Computed values

W/N co-substituted anatase TiO2 with 1 W on the Ti sublattice and 2 N on the O sublattice per 8 f.u. (space group Cm, lowest-energy configuration sampled, fully relaxed at zero pressure) was studied in r2SCAN+rVV10 (remark: not checked against measurements), where its effective co-ordination number of tungsten equals 4.9, its maximum atomic displacement of W relative to its ideal position equals 0.28 angstrom, its maximum atomic displacement of O relative to its ideal position equals 0.12 angstrom and its maximum atomic displacement of N relative to its ideal position equals 0.14 angstrom.

rutile TiO2 with 1 Ti replaced by Mg and 1 by W in a supercell of 8 formula units (most favorable arrangement found, P1 symmetry, no external stress) was studied in r2SCAN+rVV10 (remark: not checked against measurements), where its effective co-ordination number of tungsten equals 5.7, its maximum atomic displacement of W relative to its ideal position equals 0.12 angstrom, its average bond length at the Mg sites equals 2.051 angstrom, its shortest Mg bond length equals 2.018 angstrom, its effective co-ordination number of magnesium equals 6 and its maximum atomic displacement of Mg relative to its ideal position equals 0.03 angstrom.

Within r2SCAN+rVV10, Pbca Hf0.5Zr0.5O2 doped with W on 12.5% of cation sites, charge-compensated by vacancies on 6.25% of cation sites (zero stress, one Zr14Hf12W4O64 special quasirandom structure (SQS)) is found to have an ECN(W) of 5.9, a d_mean(W), bond length of 1.951 angstrom, an ECN(Hf) of 6.6, a d_mean(Hf), bond length of 2.124 angstrom, an ECN(Zr) of 6.6 and a d_mean(Zr), bond length of 2.138 angstrom.